At the DD-PBE0 on HSE06 geometries level, substitutional Al on the Si site adjacent to an interstitial H atom (Al_Si–Hᵢ) in 4H-SiC in No. 186 (4H polytype, charge -1, spin 1/2, on the quasi-cubic site of Si, about Cs symmetry, nucleus: Si with 4 C at 1.87 to 1.91 Å and 1 H at 1.94 Å, 1.94 Å from the atom with the most spin, mean of 2 alike) (remark: this charge is never the stable one; the isotropic part lacks core polarization) shows a ²⁹Si isotropic hf coupling (Axx + Ayy + Azz)/3 of -32.8 MHz and an anisotropic HF interaction constant b for ²⁹Si (defined by A∥ = a + 2b) of 0.41 MHz. At the r²SCAN + harmonic transition-state theory level, a Si dangling bond (backed by three Si, a centre of the Pb family) near the interface of nitrided SiO2 on Si(001) (1.0 Å into the Si from interface 1, total charge 0, reaction: Si• + H2 → Si-H + H) (remark: one path at one site in one model; the released atom ends up bonded, not free; only H's modes are counted; no tunnelling; the same calculation in HSE06 missed its lab check) shows a deuterium kinetic isotope effect (kH/kD) on the forward rate constant at 125 °C of 4.0, a deuterium kinetic isotope effect (kH/kD) on the forward rate constant at 400 °C of 2.5, a reverse H/D kinetic isotope effect at 125 °C of 3.5 and a reverse H/D kinetic isotope effect at 400 °C of 2.1. According to r²SCAN+rVV10, Ca-doped wurtzite ZnO with Ca on 8.33% of cation sites (stress-free, one quasi-random Zn44Ca4O48 cell) has a density ρ of 5.455 g/cm^3, an effective frequency of polar phonons polarized perpendicular to c of 402 cm-1 and an effective polar phonon frequency for E ∥ c of 368 cm-1. At the HSE06 on r²SCAN geometries level, an In atom (bonded to 6 O; 3.58 Å from the defect) at interstitial H (charge -1; as H on metal; nearest metals In at 1.8 Å, In at 2.1 Å, Ga at 2.9 Å, In at 3.0 Å and Ga at 3.4 Å) in amorphous In-Ga-Zn oxide (In:Ga:Zn = 2:3:1) (remark: such values missed their lab check, which had only other elements; a learned potential made the glass; usually not the lowest form at this charge) shows a nuclear quadrupole interaction constant C_Q(¹¹⁵In) of -299 MHz. At the B3LYP-D4/C-PCM level, the first intermediate in the aqueous cleavage of the Si-O bond of Si(OH)3-OAs(OH)2 (a cluster model of arsenic-doped oxide) by water (helped by H3PO4) (3 further explicit waters, etchant at 1 mol/L, associative path; at this point: adduct) shows an internuclear distance of the scissile Si–O bond to the leaving group of 1.753 Å. At the DFT-r2SCAN level, an added nitrogen atom in amorphous Ti₄₂Si₈N₅₀ (in one cell, at the highest saddle of the easiest endless path, with nearby atoms Ti 1.94, Si 2.01, Ti 2.06 Å away, without zero-point energy) (remark: not checked against measurements; exchange with the host's own atoms wasn't searched, and may be easier; for H in metallic glasses such barriers are mostly above the measured ones; a learned potential made the glass) shows a per-atom activation energy of the permeation coefficient with N₂ gas as the reference state of 0.32 eV and an activation energy for diffusion of 2.78 eV. At the DFT-HSE06 level, Zrᵢ diffusion in anatase TiO₂ in No. 141 (path: the lowest for long-range travel, charge +4) (remark: not checked against measurements) shows a minimum eigenvalue of ΔPij = Pij(saddle) − ⟨Pij(ground state)⟩, averaged over orientations, P being the elastic dipole tensor (positive for expansion) of -14.5 eV, an intermediate principal value of the saddle-point elastic dipole tensor relative to the orientation-averaged ground state (positive = expansive) of -3.4 eV and a largest principal value of the saddle-point elastic dipole tensor relative to the orientationally averaged ground-state dipole tensor (positive for lattice expansion) of 6.5 eV. According to LAK on r²SCAN geometries, a Zn atom (bonded to 4 O; 3.80 Å from the defect) at an O vacancy holding one H (charge -1; as H on metal; the missing O was bonded to 1 Ga and 2 Zn; nearest metals Ga at 1.7 Å, Zn at 1.9 Å, Zn at 2.1 Å, Ga at 3.2 Å and Ga at 3.6 Å) in InGaZnO₄ (amorphous) (remark: such values missed their lab check; a learned potential made the glass; it may ionize in a larger cell; metals trap two of the electrons, and in HSE06 such forms are almost never as stable as charge +1) has a C_Q(⁶⁷Zn) of -16.2 MHz. According to RPBE on rescaled rev-vdW-DF2 geometries, a single Zn_Si defect 2.7 Å beneath the Si-terminated IrSi(011) surface (axes b < a < c) (remark: the same calculation in rev-vdW-DF2 missed its lab check on pure metals) has an energy to replace one silicon atom with zinc using the elemental solids as reservoirs of 1.64 eV and a segregation energy relative to the equivalent site 4.5 Å below the surface (negative if this site is favored) of -0.08 eV. According to ωB97M-V without VV10//ωB97X-D3(BJ), gaseous C2HCl3 (name: trichloroethylene) has a net dipole moment of 0.85 D and an orientationally averaged static electronic polarizability of 10.3 Å^3. At the ωB97X-D3(BJ) level, the gas-phase silylation Ir(C2H4)2Cp + SiH4 → Ir(C2H4)2(SiH3) + CpH shows a S(TS) − ΣS(isolated starting reactants) at 298 K and 1 bar for step 2 of 2 on the singlet path of -142.2 J/(mol K) and a ΔE_ZPE (separated reactants → transition state of singlet step 2 of 2) of -0.7 kJ mol⁻¹. At the B3LYP-D4/C-PCM level, the second transition state in the aqueous cleavage of the Zr-O bond of ZrF3-OZr(OH)3 (a cluster model of ZrO2) by H2O2 (keeping its O-O bond) (3 further explicit waters, etchant at 1 mol/L, a path on which the metal first binds the new group; at this point: H transfer) shows an internuclear distance of the scissile Zr–O bond to the leaving group of 2.128 Å and a magnitude of the imaginary wavenumber of 296 cm-1. According to r²SCAN ΔSCF on r²SCAN+rVV10 geometries, a C atom (in C5H2F6O2; bonded to O and 2 C, and to C of the surface) of reacted hexafluoroacetylacetone (enol) (turned into C6H5F6O2 (with CH3 from the slab, on Si)) on α-cristobalite SiO2(101) with 2.4 OSiMe3 and 2.4 OH per nm² (coverage 0.61 per nm²) (remark: its lab check passed, but had no case like this; one of several forms of this termination; other products may be lower) has a C 1s core-level binding energy (CLBE, from the surface's pre-adsorption vacuum level, aligned to one measured peak) of 292.40 eV. At the harmonic transition-state theory on RPBE//rev-vdW-DF2 level, *Mo(NH₃)F₅ → *MoF₅ + *NH₃ on β-Mo₂N(001) (Mo/N-terminated) (remark: the program warned about an electronic state; a lower minimum than the products' lies just after the saddle) shows a log10 kb (s⁻¹ per site, unit coverages) at 300 °C of -2.6. According to transition-state theory on r²SCAN+rVV10, one adsorbed H atom on an Cu(110) substrate (remark: this method missed its lab check on barriers) has a site-to-site jump frequency per path along the easiest direction at 25 °C of 8.7e+10 s⁻¹, a site-to-site jump frequency per path along the easiest direction at 100 °C of 2.5e+11 s⁻¹ and a site-to-site jump frequency per path along the easiest direction at 250 °C of 8.5e+11 s⁻¹. According to r²SCAN-D4//ωB97X-D3(BJ), gaseous AlH3(OMe2) (name: (dimethyl ether)trihydridoaluminium) (remark: not checked against measurements; the ion is at best metastable) has a negative-ion vertical detachment energy (ion made up of loosely held fragments) of 1.33 eV.